Calculated properties

compound, space group, method, remark, total magnetic moment per atom [μB/atom]
Zr2AlSi2, P4/mbm, r2SCAN, -, 0.0
Sr4AgTe5, P3m1, r2SCAN, the magnetic order is undecided, 0.0
Na3Ga3Te2O12, R-3c, r2SCAN, -, 0.0
Ca8Mg7Ge9O32, P1, r2SCAN, -, 0.0
HfFe2Be3, P6/mmm, r2SCAN, -, 0.0
Zr8AgAl2Pb4N4, Pm, r2SCAN, -, 0.0
ScMoO3, R3c, r2SCAN+U, -, 0.0
Rb2Co3Ni6In6Sn5, R3m, r2SCAN+rVV10, the magnetic order is undecided, 0.2
Cu4Ge3O8(AsO4), Pmm2, r2SCAN, -, 0.0
C53O, F-43m, HSE06, -, 0.0
WO3, I-42d, HSE06, -, 0.0
InBO2, P-3m1, r2SCAN, -, 0.0
IrN3F2, Fdd2, r2SCAN+rVV10, -, 0.0
Nb6C3N2, C2/m, r2SCAN, -, 0.0
Cu2Cr3IrSe8, P4332, r2SCAN, -, 0.6
NaTaSe2, P6_3/mmc, r2SCAN+rVV10, -, 0.0